Calculated properties

With GGA-PBEsol, we obtain for a neutral Sb-on-As antisite (site 1 of 4) in Ga2Al5As4Sb3 [R3m] (42-atom cell) (remark: doubtful: it relaxed to a cell whose proportions differ from the given one's by over 8%) a theoretical E_LUMO − E_HOMO of 0.117 eV. With GGA-PBEsol, we obtain for a neutral As vacancy (site 2 of 2) in Hg2AsCl2 [C2/m] (40-atom cell) a theoretical E_LUMO − E_HOMO of 0.000 eV. With HSE06+D3(BJ), we obtain for a Zn_In center in InGaSeTe [P6_3mc, hexagonal] (1 in every 8 substituted) a theoretical E_LUMO − E_HOMO of 0.000 eV. Calculations on a neutral Te_W center (next to 6 S) in W3MoS6Te2 [P-6m2, hexagonal] (36-atom supercell) with optB88-vdW yield a theoretical E_LUMO − E_HOMO of 0.000 eV.